Simulation summary

corundum-type gallium(III) oxide, $\mathrm{Na_{i}}$ defect by DD-RSH-CAM + a hydrogenic model with r²SCAN's band mass (remark: a lower state may be missing; the host's gap may be too wide; this method missed its lab check) -> charge-state transition level (0/+) referenced to the VBM 5.87 eV, charge-state transition level (0/+) under the CBM 0.02 eV
isolated neutral Cu–Br atom pair, lowest electronic state found, relative to the separate atoms by scalar-relativistic LDA (remark: not checked against measurements) -> energy relative to the separated atoms at R = 0.25 Å 10310.7 eV, energy relative to the separated atoms at R = 0.3 Å 6798.4 eV, energy relative to the separated atoms at R = 0.35 Å 4482.8 eV, energy relative to the separated atoms at R = 0.4 Å 3079.9 eV, energy relative to the separated atoms at R = 0.45 Å 2205.6 eV, energy relative to the separated atoms at R = 0.5 Å 1609.1 eV
non-crystalline In–Ga–Zn oxide with [In]:[Ga]:[Zn] = 3:1:2, O atom (bonded to 4 In; 3.61 Å from the defect) at interstitial H (charge -1; as a hydroxyl; nearest metals In at 2.4 Å, In at 2.5 Å, Ga at 2.6 Å, Zn at 2.7 Å and Zn at 2.8 Å) by HSE06 on r²SCAN geometries (remark: such values missed their lab check; a learned potential made the glass; metals trap two of the electrons, and in HSE06 such forms are almost never as stable as charge +1) -> ¹⁷O quadrupole coupling C_Q (eQV_zz/h) -0.97 MHz
reaction NH3* + F* → NH2* + HF* on Rh(111) precovered with 6.0 N per nm², 1.01 nm² cell by harmonic transition-state theory on r²SCAN+rVV10//rev-vdW-DF2 (remark: the same calculation in rev-vdW-DF2 missed its lab check on clean surfaces' barriers; the layer rearranges into a lower form than its reference; the layer has a lower arrangement that the search missed; the slab's lower magnetic state isn't used) -> log₁₀(k_−1/s⁻¹), reverse step, per site with θ = 1 for each reacting adsorbate, T = 300 °C 8.2
amorphous In-Ga-Zn oxide (In:Ga:Zn = 1:3:6), Ga atom (with a share of the trapped electrons; neighbours O at 1.86, 1.91 and 1.95 Å; nearest metal In at 2.60 Å; 2.54 Å from the defect) at an O vacancy holding one H (charge -1; as H on metal; the missing O was bonded to 2 In, 1 Ga and 1 Zn; nearest metals In at 2.0 Å, Zn at 2.0 Å, Ga at 2.5 Å, In at 2.6 Å and Zn at 3.1 Å) by LAK ΔSCF on r²SCAN geometries (remark: not checked against measurements; a learned potential made the glass; the structure isn't a minimum in HSE06; metals trap two of the electrons, and in HSE06 such forms are almost never as stable as charge +1; includes a lasting rearrangement of the glass; without the cell's charged background, about 0.2 eV higher per unit of positive charge) -> Ga 2p XPS binding energy shift vs. the mean over Ga atoms in the defect-free film -0.59 eV
the aqueous conversion of [TiO(C2H3O2)(OH)2(H2O)2]⁻ (distorted octahedral, singlet, ligand bound by 1 carboxyl O) to [TiO(C2H3O2)(OH)2]⁻ (tetrahedral, singlet, ligand bound by 1 carboxyl O), balanced by liquid water; ligand, in any protonation state: acetate by LC-ωPBE-D3(BJ)/SMD//B3LYP-D4 with no outer waters (remark: not checked against measurements) -> ΔG°(25 °C) -18.3 kJ mol⁻¹
Ru(EtCp)2 adsorbed on bare bixbyite Y2O3(111), coverage 0.52 per nm², intact by r²SCAN+rVV10 (remark: not checked against measurements) -> adsorption energy, defined as E(adsorbate/surface) − E(surface) − E(free adsorbate) -1.41 eV
aluminum film strained to the in-plane lattice constant of bare TiN(100), 3 monolayers by r²SCAN+rVV10 -> Φ 4.19 eV, nearest-neighbor distance from the first layer to substrate N 1.95 Å, average Bader charge of the first-layer atoms 0.32 e, size of the outermost atomic layer's Hirshfeld spin moment, per atom 0.00 μB
monoclinic zirconium dioxide, $\mathrm{La_{Zr}}$ defect, charge +2, spin 3/2, about C1 symmetry, nucleus: La with 7 O at 2.35 to 2.42 Å, part of the defect, 4.33 Å from the atom with the most spin by PBEsol on HSE06 geometries (remark: a lower, rearranged state exists) -> N↑ − N↓ in the atom's Voronoi cell 0.047 electrons
bare (111) face of Pt, one impact of a neutral 4 eV Xe atom, incident at 45° from the normal, on a line that passes 0.92 Å from Pt at the top and 1.05 Å from Pt at the top, slab at 0 K, depths below the host's highest atom, negative above it by r²SCAN molecular dynamics (remark: one trajectory, not a mean) -> ΔPE at 154.1 fs 1.95 eV, ΔPE at 178.1 fs 1.12 eV, ΔPE at 214.1 fs 1.20 eV, ΔPE at 250.1 fs 1.05 eV, ΔPE at 322.1 fs 0.78 eV, ΔPE at 358.1 fs 0.67 eV
the gas-phase dissociative electron attachment e⁻ + MoH2Cl4 → MoHCl4 + H⁻ by PBE0-D3(BJ)//ωB97X-D3(BJ) (remark: not checked against measurements; the neutral has a lower form) -> thermochemical threshold at 0 K 0.82 eV
Si$_{22}$C$_{22}$O$_{33}$H$_{66}$ model of organosilicate glass (SiCOH) with a methyl-to-silicon ratio of 1, reaction Si-CH3 + H2O → Si-OH + CH4 of one molecule with one Si-CH3 bond, at one 1.84 Å bond picked as typical, with the attacked Si bonded to 3 O and 1 C, and the leaving C to 3 H and 1 Si at angles of 109°, 112° and 112° to the bond, at the transition state by r²SCAN+rVV10 (remark: the glass is a bond-switching model) -> Bader charge on Si at the site of attack 3.20 e, Bader effective charge of the departing C atom -0.59 e, QTAIM charge of the molecule's O atom -1.38 e, Bader charge on the transferred H atom 0.45 e